Simulation summary

| Crystal | Symmetry | System | Theory | Remark | Substitutional energy [eV] |
|---|---|---|---|---|---|
| AlGaP2 | P-4m2 | mercury-on-gallium substitution, 1 in 8 | DFT (PBE) | doubtful | 2.0 |
| antifluorite Be2B | Fm-3m | Ni substituting for Be, 1 in 32 | DFT (r2SCAN) | doubtful: it includes the strain energy of another functional's geometry | -0.4 |
| CuCo2S4 | I41/amd | Ag substituting for Cu, 1 in 4 | PET-MAD-S 1.6 (machine-learned potential) | - | 0.8 |
| Al2AsSb | R3m | magnesium-on-aluminum substitution (next to 3 As and 1 Sb), 1 in 14 | PBEsol+D3 | doubtful: it includes the strain energy of another functional's geometry | -0.2 |
| cadmium sulfide | I-4m2 | chlorine-on-sulfur substitution, under -0.5% of biaxial strain in the (001) plane, 1 in 16 | MACE-MPA-0 (machine-learned potential) | - | -0.2 |
| ZnReTaMg | F-43m | molybdenum-on-rhenium substitution, 1 in 8 | DFT (PBEsol) | - | 0.7 |
| Si3C2 | R-3m | nitrogen-on-carbon substitution (site 2 of 2), 1 in 16 | SevenNet-0 (machine-learned potential) | - | -1.0 |
| alpha-GeTe | R3m | Al substituting for Ge, 1 in 16 | DFT (PBE) | doubtful: it includes the strain energy of another functional's geometry | 0.0 |
| LiKTe | P4/nmm | iodine-on-tellurium substitution, under -1% of biaxial strain in the (001) plane, 1 in 8 | DFT (r2SCAN) | doubtful: it includes the strain energy of another functional's geometry | 1.7 |
| Ta3Ge5Si | C2 | zirconium-on-tantalum substitution (next to 7 Ge and 3 Si), 1 in 9 | rev-vdW-DF2 | doubtful: it includes the strain energy of another functional's geometry | -1.1 |
| Ga2AlAs3 | Cm | Zn substituting for Ga, 1 in 10 | DFT (PBE) | doubtful | 0.7 |
| SrCu2Sb2 | Cmme | Cd substituting for Sb (5-fold site), 1 in 12 | DFT (r2SCAN) | - | 1.3 |
| SnCoTh | P-62m | aluminum-on-tin substitution, 1 in 9 | MACE-MPA-0 (machine-learned potential) | - | 0.1 |
| Sn2TiSSe5 | Cm | antimony-on-tin substitution (next to 1 S and 5 Se), 1 in 6 | rev-vdW-DF2 | - | 0.3 |
| AlGaO3 | R32 | germanium-on-aluminum substitution, 1 in 8 | MACE-MPA-0 (machine-learned potential) | - | 4.2 |
| MoWTa | I4mm | zirconium-on-tantalum substitution, 1 in 9 | DFT (PBEsol) | - | 0.5 |
| ZnBeO2 | P3m1 | lithium-on-zinc substitution, 1 in 9 | PBEsol+D3 | doubtful: it includes the strain energy of another functional's geometry | -0.1 |
| ZnHgSTe | Pmm2 | gallium-on-zinc substitution, 1 in 8 | MACE-MPA-0+D3(BJ) (machine-learned potential) | - | 0.5 |
| zinc-blende GaP | F-43m | Te substituting for P, 1 in 27 | DFT (LDA) | doubtful: it includes the strain energy of another functional's geometry | 1.5 |
| Ca2Au2Pb | P4/mbm | In substituting for Pb, 1 in 6 | DFT (PBE) | doubtful: it includes the strain energy of another functional's geometry | -0.1 |
| Ga2InSc3N6 | Cm | carbon-on-nitrogen substitution (next to 1 Ga and 5 Sc), 1 in 12 | DFT (PBEsol) | - | 3.9 |
| ScLi6Na | R-3m | gallium-on-lithium substitution (next to 4 Li, 1 Na and 3 Sc), 1 in 24 | DFT (PBEsol) | - | -1.6 |
| InGaP2 | P3m1 | Pb substituting for In (site 3 of 3), 1 in 9 | optB86b-vdW | doubtful: it includes the strain energy of another functional's geometry | 1.5 |
| NbTaO5 | Pmc21 | hafnium-on-tantalum substitution, 1 in 4 | DFT (LDA) | doubtful: it includes the strain energy of another functional's geometry | 1.0 |
| zirconia | P42/nmc | copper-on-zirconium substitution, 1 in 8 | DFT (PBEsol) | - | 11.5 |
| β-silicon nitride | - | antimony-on-silicon substitution, 1 in 12 | DFT (PBEsol) | doubtful | 6.9 |
| InAl2N3 | P3m1 | Si substituting for Al (site 2 of 4), 1 in 12 | DFT (LDA) | doubtful: it includes the strain energy of another functional's geometry | 1.5 |
| fcc chromium dihydride | - | hafnium-on-chromium substitution, 1 in 8 | DFT (PBE) | not the ground state | -1.6 |
| InAlAsBi | R3m | selenium-on-arsenic substitution, 1 in 7 | r²SCAN+SOC | doubtful: it includes the strain energy of another functional's geometry | 0.2 |
| thorium diantimonide | Cmme | lead-on-antimony substitution (5-fold site), under +1.5% of biaxial strain in the (110) plane, 1 in 16 | DFT (r2SCAN) | doubtful | 1.4 |
| spinel Rh2MgO4 | - | copper-on-magnesium substitution, 1 in 8 | SevenNet-0 (machine-learned potential) | - | 4.0 |
| PdCo3Si4 | R3 | aluminum-on-cobalt substitution, 1 in 12 | DFT (r2SCAN) | doubtful: it includes the strain energy of another functional's geometry | 2.2 |